Calculated properties

With DFT (PBEsol), we obtain for RuCoNiGe6 (C2/c) a volume of 15 Å³/atom. Calculations on Mg3Al2O6 (R3m, no. 160) ((0001) plane strained biaxially by -1.6%) with PET-MAD-S 1.6 (machine-learned potential) yield an energy relative to the unstrained cell of 5.943 meV/atom and a mean in-plane stress, positive in tension of -5.843 GPa. Calculations on Zr2CN (P4/mmm, no. 123) ((100) plane strained biaxially by +1.5%) with DFT (PBEsol) yield a lattice constant c of 4.681 Å, a density of 6.909 g/cm³, a mean distance to the nearest neighbour of 2.314 Å, a shortest distance from C to its first shell of neighbours of 2.314 Å, a longest distance from C to its first shell of neighbours of 2.341 Å and a strain normal to the (100) plane of -0.799 %. With SCAN, we obtain for HfVN2 (P4/mmm, no. 123) (ISPIN = 1) a density of states within about 0.4 eV of the Fermi level of 0.739 states/eV per atom and an energy relative to the ferromagnetic start of 525.9 meV per V atom. With r2SCAN meta-GGA, we obtain for ordered Sn0.5Si1.5GeC (Pmm2, no. 25) ((001) plane strained biaxially by +0.8%) a volume of 17 Å³/atom. Calculations on ordered In0.25Ga0.25Al0.5P (P-4m2, no. 115) with HSEsol yield a calculated smallest direct gap of 2.347 eV. Calculations on MgTiAgTl (F-43m, no. 216) (fixed MgHfAgTl cell) with r2SCAN meta-GGA (remark: doubtful) yield a lowest optical phonon at the zone centre (negative if imaginary) of 69.87 cm⁻¹. Calculations on ordered W0.5Mo0.5S2 (P-3m1, no. 164) ((0001) plane strained biaxially by +1%, remaining dimensions unchanged) with GFN1-xTB (tight binding) (remark: doubtful: it relaxed to a cell whose proportions differ from the given one's by over 8%) yield an energy relative to the unstrained cell of 2.326 meV/atom and a mean in-plane stress, positive in tension of 2.101 GPa. With SevenNet-0 (machine-learned potential), we obtain for SrCaVO4 (I4mm, no. 107) (uniaxial strain ε = -1.6% along [001]) a volume of 13 Å³/atom. Calculations on a two-dimensional crystal of Zn3GeSe4 with DFT-LDA (remark: doubtful) yield a work function of 5.1 eV. Calculations on PdNiGe2 (P21/m) (+3% biaxial strain in the (010) plane, other dimensions held) with DFT (PBEsol) yield a density of states within about 0.2 eV of the Fermi level of 0.377 states/eV per atom, an energy relative to the unstrained cell of 22.95 meV/atom and a mean in-plane stress, positive in tension of 8.152 GPa. With PET-OMat-S (machine-learned potential), we obtain for GaAl2N3 (P63mc, no. 186) a volume of 11 Å³/atom. With DFT (PBEsol), we obtain for LuInGa2O6 (Cm) (remark: doubtful) a calculated smallest direct gap of 2.080 eV. With DFT-LDA, we obtain for ordered WS1.5Se0.5 (P3m1, no. 156) (uniaxial strain ε = +1% along [11-20]) an energy relative to the unstrained cell of 1.273 meV/atom and a uniaxial stress, positive in tension of 2.273 GPa. Calculations on BaSrHfSnO6 (Pmmm) (+0.8% uniaxial strain along [010]) with r2SCAN meta-GGA yield a lattice constant a of 4.128 Å, a lattice constant b of 5.858 Å, a lattice constant c of 5.811 Å, a density of 7.305 g/cm³, a mean distance to the nearest neighbour of 2.227 Å and a shortest distance from O to its first shell of neighbours of 2.054 Å. With DFT (PBE), we obtain for Pt3IrAl4 (R3, no. 146) a volume of 15 Å³/atom. With AM05, we obtain for ε-FeSi-type NiSi (uniaxial strain ε = +3% along [110]) a density of states within about 0.2 eV of the Fermi level of 0.306 states/eV per atom, an energy relative to the unstrained cell of 3.772 meV/atom and a uniaxial stress, positive in tension of 3.134 GPa. With r2SCAN meta-GGA, we obtain for a two-dimensional crystal of NbReS4 (strained +1.6% along both in-plane axes) a hole mass (harmonic mean over directions) of 1.528 m_e. Calculations on WMoS2Se2 (P3m1) with TPSS (remark: doubtful: it includes the strain energy of another functional's geometry) yield an energy of formation of -0.7 eV/atom. With WC, we obtain for PbAl2TiO6 (P-3m1, no. 164) (remark: doubtful: it includes the strain energy of another functional's geometry) an energy of formation of -2.4 eV/atom. Calculations on GeSi8C3 (Cm, no. 8) (uniaxial strain ε = -1% along [001]) with GFN1-xTB (tight binding) yield a density of states within about 0.4 eV of the Fermi level of 0.163 states/eV per atom, an energy relative to the unstrained cell of 0.829 meV/atom and a uniaxial stress, positive in tension of -1.466 GPa. Calculations on Mg4TeSe3 (P-43m) with PET-OMAD-S (machine-learned potential) yield a volume of 28 Å³/atom. With DFT (PBE), we obtain for MgZnF4 (I41/amd) (at 5 GPa) (remark: doubtful) a hole mass (harmonic mean over directions) of 2.437 m_e. With MACE-MPA-0 (machine-learned potential), we obtain for Sr4Fe4O11 (Cmmm, no. 65) (uniaxial strain ε = -3% along [001]) an energy relative to the unstrained cell of 8.317 meV/atom and a uniaxial stress, positive in tension of -6.952 GPa.